initially bare Si0.5Ge0.5(100), with buckled dimers (p(2×2)), after adsorbing 4.9 Br per nm² (1.23 nm² cell) was studied in rev-vdW-DF2//r²SCAN+rVV10 (remark: one random arrangement of the alloy; r2SCAN+rVV10 missed its lab check on level shifts), where its shift of the vacuum level from the unmodified surface (against the potential deep in the slab) equals 0.70 eV.